HSE06 run on trigonal rubidium hexafluorohafnate (P-3m1, no. 164) finished: calculated least direct gap = 9.66 eV
HSE06 run on monoclinic nickel pyrophosphate (C2/m, no. 12) finished: calculated least direct gap = 5.39 eV